First-principles data

formula & space group & functional & energy of formation [eV/atom] \\
\hline
CdPb$_{3}$ & Pm$\bar{3}$m & DFT (r2SCAN) & 0.05 \\
LaOsN$_{2}$ & P4/mmm & DFT (r2SCAN) & -0.88 \\